crystal & symmetry & system & theory & largest spin moment on one atom [μB] \\
\hline
Tl$_2$VCS & P-6m2 & (11-20) facet, 3.5-Å-thick slab & r2SCAN meta-GGA & 0.958 \\